compound, space group, system, functional, remark, result, measured
Ca3Ni4Cu4, "I-42m, tetragonal", "Fe_Cu, 1 out of 12", GGA-PBEsol, -, substitution energy 0.89 eV, -
MgZn3SSe3, "Cm, monoclinic", "Cu_Mg, 1 out of 4", GGA-PBEsol, -, substitution energy 2.79 eV, -
HfSe3, "P21/m, monoclinic", "Ru_Hf, 1 out of 8", PBEsol+DMFT, -, largest lasting moment of a d shell in the paramagnet 0.023 μB; largest instantaneous moment of a d shell 1.395 μB, -
CaYCuTe3, "P21/m, monoclinic", "(010) surface plane, 4.2 Å thick layer", HSE06 hybrid DFT, -, calculated band gap 2.30 eV, -
Zr2Fe3Si, "P63/mmc, hexagonal", -, r2SCAN+rVV10, doubtful: it includes the strain energy of another functional's geometry, formation energy -0.48 eV per atom, -
Pt5Ni4Cu, "P4/mmm, tetragonal", "(110) surface plane, 7.6 Å thick layer", r2SCAN meta-GGA, -, density of states within about 0.2 eV of the Fermi level 0.835 states/eV per atom; spin polarisation near the Fermi level -48.41 %; largest spin moment on one atom 1.170 μB, -
Pb2TaRuO6, "R-3, rhombohedral", "(11-20) surface plane, 11.3 Å thick layer", GGA-PBEsol, -, density of states within about 0.2 eV of the Fermi level 0.358 states/eV per atom; spin polarisation near the Fermi level -79.92 %; largest spin moment on one atom 0.640 μB, -
V2IrRh5, "Amm2, orthorhombic", -, PET-OMAD-S (machine-learned potential), -, shear modulus (Hill average) 145.5 GPa; Young's modulus (Hill average) 371.6 GPa; highest zone-centre vibration of the computed cell 264.2 cm⁻¹; Poisson's ratio (Hill average) 0.277; longitudinal speed of sound in a polycrystal 6.103 km/s; transverse speed of sound in a polycrystal 3.388 km/s, -
LaSc3Al8, "Cm, monoclinic", "Mg_Sc (next to 12 Al, 3 La and 1 Sc), 1 out of 9", HSE06 hybrid DFT, -, substitution energy 1.06 eV, -
MgNi2In4, R-3m, -, r2SCAN meta-GGA, -, volume 20.7 Å³ per atom, -
K2Pd2CoS4, "Fmmm, orthorhombic", "(110) surface plane, 5.3 Å thick layer", GGA-PBEsol, -, work function 3.23 eV, -
LaBiO2Se, "P21/m, monoclinic", -, LAK, doubtful, hole mass (harmonic mean over directions) 1.052 m_e, -
Ba3Ta4O12, Im-3m, "Sb substituting for Ta, 1 in 8", MACE-MPA-0 (machine-learned potential), -, substitution energy 3.97 eV, -
Sc5CN4, "I4/m, tetragonal", "(110) surface plane, 10.1 Å thick layer", HISS, -, density of states within about 0.2 eV of the Fermi level 0.174 states/eV per atom, -
Sn5SSe4, "C2/m, monoclinic", "(100) surface plane, 18.1 Å thick layer", MS2, doubtful: it includes the strain energy of another functional's geometry, surface energy 0.28 J/m², -
CsTl2NbTe4, "I-42m, tetragonal", "(100) surface plane, 12.3 Å thick layer", HISS, -, calculated smallest direct gap 1.974 eV, -
MgCd4S5, "I-4m2, tetragonal", -, mBEEF, -, hole mass (harmonic mean over directions) 0.529 m_e, -
CdO, P63/mmc, "(0001) surface, 4.7 Å film", r2SCAN meta-GGA, -, surface energy 0.64 J/m², "CdO (Fm-3m): mean surface energy = 0.5 J/m² (rough surface enthalpy from heat of dissolution of powder, heat of solution calorimetry)"
MgGaVS3Se, "Cm, monoclinic", -, MACE-MPA-0 (machine-learned potential), -, elastic Debye temperature 239.1 K, -
Ir2AuZn3, "P4/mmm, tetragonal", "(110) surface plane, 8.7 Å thick layer", DFT-LDA, -, work function 5.33 eV, -
Sr2CdGe2OS6, P-421m, -, GGA-PBEsol, -, static dielectric constant 9.5, -
HfNi2Te3, C2/m, "(001) surface, 21.3 Å film", r2SCAN+rVV10, -, surface energy 0.60 J/m², -
CdSn4Te5, I4/m, "(100) surface, 14.8 Å film", GGA-PBEsol, -, surface energy 0.31 J/m², -
W2Si, "Fddd, orthorhombic", "(010) surface plane, 4.2 Å thick layer", N12, -, work function 3.97 eV, -